At the HSE06 level, InBP2 [#160] (+1.2% uniaxial strain along [1-100]) shows a computed band gap of 0.59 eV.

According to LDA, ScZrTi2Bi2 [#107] has an enthalpy of formation of -0.46 eV per atom.

According to MACE-MPA-0+D3(BJ) (machine-learned potential), MgCd5Te6 [#146] has an average volume per atom of 34.8 Å3/atom.

According to rMS-RPBEl, molybdenum monoarsenide (MoAs) [#187] (-3% uniaxial strain along [0001]) has an average volume per atom of 15.9 Å3/atom.

According to LDA, HfSSe [#156] has a computed Eg (direct) of 0.887 eV.

According to PET-OMat-S (machine-learned potential), Zr3In2Si [#123] has a lowest Γ-point phonon frequency excluding acoustic modes (imaginary reported as negative) of 59.90 1/cm.

According to rVV10, In3Te4 [#166] (+1% biaxial strain in the (0001) plane, other dimensions held) (remark: without LO-TO splitting) has a highest-frequency Γ mode without LO–TO splitting of 135 1/cm.

At the MACE-MPA-0+D3(BJ) (machine-learned potential) level, MgCdZnS3 [#1] shows a lowest Γ-point phonon frequency excluding acoustic modes (imaginary reported as negative) of 51.13 1/cm.

According to r2SCAN, NaPS2 [#9] has a total (electronic + ionic) dielectric constant of 7.0.

According to mBEEF, MgScIrCu [#216] has an average volume per atom of 15.8 Å3/atom.

According to GFN1-xTB (tight binding), Ga2AlAs3 [#156] has an average volume per atom of 23.2 Å3/atom.

According to HSE06, MoCu [#59] (remark: doubtful: it includes the strain energy of another functional's geometry) has an enthalpy of formation of 0.32 eV per atom.

According to PBEsol, Ga2SeSTe [#9] has a lowest Γ-point phonon frequency excluding acoustic modes (imaginary reported as negative) of 43.49 1/cm.

At the LDA level, CsRbTe [#216] shows a hole eff. mass (directional harmonic avg.) of 1.989 m0.

At the MACE-MPA-0 (machine-learned potential) level, InGa4AlSb6 [#156] (-3% uniaxial strain along [11-20]) shows a strain energy of 5.757 meV/atom and a uniaxial normal stress (compression negative) of -2.000 GPa.

At the r2SCAN level, La2PbSnO6 [#148] shows a Debye temperature from elastic constants of 319.8 K.

According to r2SCAN, Mg6AlSn [#123] has an average DOS within approximately ±0.2 eV of the Fermi level of 0.400 states/eV per atom.

According to LDA, Rh2CdZn3 [Cmmm] has an average DOS within approximately ±0.2 eV of the Fermi level of 0.321 states/eV per atom.

According to PET-OMat-S (machine-learned potential), Ag2CoAl3 [P4/mmm] has an enthalpy of formation of -0.22 eV per atom.

According to r²SCAN0, Ge2BiSbTe5 [#8] has an average volume per atom of 32.6 Å3/atom.

At the WC level, Sn2Ge3Se6 [#5] shows an average volume per atom of 25.0 Å3/atom.

At the PET-OMat-S (machine-learned potential) level, AgCu [#221] shows an average volume per atom of 14.8 Å3/atom.

According to LDA, KNaTl2I4 [#10] has an average volume per atom of 37.7 Å3/atom.

At the r2SCAN level, Au2Ag3In [#187] shows an enthalpy of formation of -0.01 eV per atom.